LiSrSnGe (space group #63), pair: Ge Sn by PET-MAD, in a cluster expansion on structures that the potential relaxed and DFT didn't -> disordering temperature T_dis (MLIP-CE) 485 K, antisite concentration at 1000 K from a cluster expansion fitted to a machine-learned potential 31.1 %, ordering energy ΔE_ord (CE trained on ML potential energies) 18 meV per atom
PtCu (space group #194) by PET-MAD, in a cluster expansion on structures that the potential relaxed and DFT didn't -> disordering temperature T_dis (MLIP-CE) 1221 K, temperature for complete loss of chemical long-range order from an MLIP cluster expansion (CE) 1776 K, antisite concentration at 1000 K from a cluster expansion fitted to a machine-learned potential 5.7 %, ordering energy ΔE_ord (CE trained on ML potential energies) 72 meV per atom
Ti2Au2Cd5 (space group #139), pair: Au Cd by PET-MAD, in a cluster expansion on structures that the potential relaxed and DFT didn't -> disordering temperature T_dis (MLIP-CE) 2174 K, antisite concentration at 1000 K from a cluster expansion fitted to a machine-learned potential 6.3 %, ordering energy ΔE_ord (CE trained on ML potential energies) 89 meV per atom
Ni2AlSi (space group #194), pair: Al Si by PET-OMATPES, in a cluster expansion on structures that the potential relaxed and DFT didn't -> disordering temperature T_dis (MLIP-CE) 3023 K, antisite concentration at 1000 K from a cluster expansion fitted to a machine-learned potential 0.6 %, ordering energy ΔE_ord (CE trained on ML potential energies) 86 meV per atom
MgZrIr2 (space group #225), pair: Mg Zr by PET-MAD, in a cluster expansion on structures that the potential relaxed and DFT didn't -> disordering temperature T_dis (MLIP-CE) 1740 K, temperature for complete loss of chemical long-range order from an MLIP cluster expansion (CE) 1840 K, antisite concentration at 1000 K from a cluster expansion fitted to a machine-learned potential 0.5 %, ordering energy ΔE_ord (CE trained on ML potential energies) 61 meV per atom
Nb2W2Al11 (space group #12), pair: Nb W by PET-MAD, in a cluster expansion on structures that the potential relaxed and DFT didn't -> disordering temperature T_dis (MLIP-CE) 805 K, antisite concentration at 1000 K from a cluster expansion fitted to a machine-learned potential 23.4 %, ordering energy ΔE_ord (CE trained on ML potential energies) 15 meV per atom
ScRh2In (space group #225), pair: In Sc by PET-MAD, in a cluster expansion on structures that the potential relaxed and DFT didn't -> disordering temperature T_dis (MLIP-CE) 1602 K, temperature for complete loss of chemical long-range order from an MLIP cluster expansion (CE) 1633 K, antisite concentration at 1000 K from a cluster expansion fitted to a machine-learned potential 1.6 %, ordering energy ΔE_ord (CE trained on ML potential energies) 48 meV per atom
LiMgPdIn (space group F-43m), pair: In Mg by PET-MAD, in a cluster expansion on structures that the potential relaxed and DFT didn't -> disordering temperature T_dis (MLIP-CE) 960 K, temperature for complete loss of chemical long-range order from an MLIP cluster expansion (CE) 1070 K, antisite concentration at 1000 K from a cluster expansion fitted to a machine-learned potential 42.4 %, ordering energy ΔE_ord (CE trained on ML potential energies) 32 meV per atom